Computed values

gaseous P(tBu)Cl2; PBE0-D3(BJ); P-C distance (centre to ligand) 1.865 Å; P-Cl distance (centre to ligand) 2.064 Å; intrinsic atomic orbital charge on the central P 0.64 e; Bader charge on the central P 1.45 e
gaseous PMe2(SiH3); PBE0-D3(BJ); P-C distance (centre to ligand) 1.851 Å; P-Si distance (centre to ligand) 2.246 Å; intrinsic atomic orbital charge on the central P 0.27 e; Bader charge on the central P 0.42 e
gaseous PMe2(NEt2), name: (diethylamino)dimethylphosphine; ωB97X-D3(BJ); P-C distance (center to ligand) 1.837 Å; P-N distance 1.693 Å; C-P-C angle 98 degrees; smallest C-P-N angle 102 degrees; largest C-P-N angle 105 degrees